First-principles data

clean (2 × 1) Si(001) surface, band of the Si-H stretch of SiH bonded to three Si (one mode per cell) at the reacting site after the step NH3(g) → NH2* + H* (at the two atoms of one dimer (bare Si and bare Si)), 2.4 nm² cell by r²SCAN+rVV10 (remark: not checked against measurements; this method's intensities are noisy on Si and Ge, and weak ones by twofold or more; the product may have lower forms) → integrated IR absorption intensity per cell, polarised along the surface normal 14 km/mol
amorphous SiO2 with 4.1 OH per nm², band of the O-H stretch of hydrogen-bonded OH bonded to Si (the highest in wavenumber of 3 such; one mode per cell) at the reacting site before the step O-H* + O-Hf(C5H5)(NMe2)2* → (O)2Hf(C5H5)(NMe2)* + HNMe2 (earlier: HfCp(NMe2)3 binds at O-H and loses NMe2 as HNMe2), 1.5 nm² cell by DFT-PBEsol (remark: not checked against measurements; one small patch, and a learned potential made the glass; rough, from few k-points) → absolute IR intensity A per cell (E ∥ surface, both directions summed) 970 km/mol
β-Si3N4(0001) with surface densities of 6.0 nm⁻² for NH2 and 6.0 nm⁻² for NH, band of the rock of CH3 bonded to N (mixed with the antisymmetric N-C stretch of CH3 bonded to N; the 2nd highest in wavenumber of 4 such; 3 modes per cell) at the reacting site after the step N-H* + HfCp(NMe2)3 → N-Hf(C5H5)(NMe2)2* + HNMe2, 1.5 nm² cell by rev-vdW-DF2 (remark: not checked against measurements; the product may have lower forms) → integrated IR absorption intensity per cell, polarised along the surface normal 4.0 km/mol